Computed values

Q: What does r2SCAN give for the (211) surface of SnGe2Si [I-42d] (remark: may be polar)?
A: The surface energy is 1.09 J/m².

Task: estimate the the study of adsorption in HSE06+D4 (starting from r2SCAN's structures) result for a (100) slab of ZnAl₂O₄ spinel [Fd3̄m, no. 227].
Answer: adsorption energy of H by HSE06+D4 -0.45 eV

Task: estimate the r2SCANh result for CaZn₁₅Si₁₆As₁₆P₁₆ [C2, no. 5].
Answer: volume 20.4 Å³ per atom

Q: What does r2SCAN give for Ta2VC3 [C2/m]?
A: The density is 11.79 g/cm³, the energy above competing phases is 45 meV/atom, the cohesive energy is 7.85 eV/atom and the states at Fermi level is 0.31 per eV per atom.

Q: What does QSGW give for calcium ferrite-type CaAl2O4 [Pnma]?
A: The least direct gap by QSGW is 9.71 eV.

Q: What does r2SCAN+rVV10 give for a (311̄) slab of Nd₅Te₇ [C2/m, no. 12]?
A: The surface energy is 0.55 J/m².

Q: What does r2SCAN give for NaRh₄Ge₆ [I4̄2m, no. 121]?
A: The density is 7.60 g/cm³, the energy above competing phases is 25 meV/atom, the cohesive energy is 4.62 eV/atom and the states at Fermi level is 0.19 per eV per atom.

Task: estimate the HSE06+D3 result for enargite-type Cu₃SbS₄.
Answer: computed band gap 0.89 eV
As measured, Cu3SbS4 (famatinite, I-42m) has a band gap of 0.74 eV (298 K).

Task: estimate the r2SCAN result for a (121) slab of perovskite CdVO₃ [Pnma, no. 62].
Answer: adsorption energy of whole H2 in r2SCAN -0.10 eV

Task: estimate the r2SCAN+rVV10 result for In₄SnSe₄ [Pa3̄, no. 205].
Answer: energy of formation -0.60 eV per atom

Q: What does r2SCAN+rVV10 give for In₄PbBi₃ [I4/mcm, no. 140]?
A: The bulk modulus is 46 GPa.

Q: What does r2SCAN give for a (311̄) slab of Sr₂RuTaO₆ [C2/m, no. 12]?
A: The work function is 4.23 eV.